α-cristobalite SiO2(101) with 4.9 single silanols per nm², surface O atom (bonded to Si, and to In of the adsorbate; 0.3 Å below the adsorbate-free surface's top heavy atom) beside reacted InMe2(OiPr) (turned into C5H14InO (with H from the slab, on O)), coverage 0.61 per nm²
functional: r2SCAN ΔSCF on r2SCAN+rVV10 geometries
remark: its lab check passed, but had no case like this; other products may be lower
O 1s XPS peak position on a binding-energy scale zeroed at the adsorbate-free surface's vacuum level and calibrated with one measured line: 535.81 eV
ΔBE(O 1s) vs. the substrate peak: -2.16 eV
initial-state contribution to the O 1s core-level shift relative to the substrate peak: -1.56 eV
final-state (screening) contribution to the O 1s binding energy shift from the substrate line: -0.60 eV

low-density amorphous structure of InGaZnO$_{4}$ at 4.75 grams per cubic centimetre, In atom (bonded to 6 O at 2.12 to 2.45 Å), defect-free quenched configuration #8
functional: r2SCAN with semicore states
remark: such values missed their lab check, which had only other elements; a learned potential made the glass
quadrupole coupling constant C_Q of ¹¹⁵In: -109 MHz

clean (100) surface of silicon with p(2×2) ordering of buckled dimers, N atom (bonded to 2 C and Zr) of intact adsorbed ZrCp(NMe2)3, adsorbate coverage of 0.85 per nm²
functional: r2SCAN ΔSCF on r2SCAN+rVV10 geometries
remark: not checked against measurements; partly dissociated, with a bond stretched by over 18%
N 1s binding energy shift with respect to N bound to 2 C and one Zr in gas-phase CpZr(NMe2)3: 0.28 eV
initial-state part of the N 1s shift (relative to N bonded to 2 C and Zr in gaseous ZrCp(NMe2)3): 1.93 eV
final-state (screening) part of the N 1s shift (relative to N bonded to 2 C and Zr in gaseous ZrCp(NMe2)3): -1.65 eV

MoOCl4 adsorbed on Mo/Si-terminated tetragonal MoSi2(110)
functional: RPBE//rev-vdW-DF2
remark: the same calculation in rev-vdW-DF2 missed its lab check
ΔE$_{ads}$ (negative for stable adsorption): -3.04 eV
formation energy w.r.t. Mo(s) + HCl(g) + H$_{2}$O(g) + H$_{2}$(g): -3.72 eV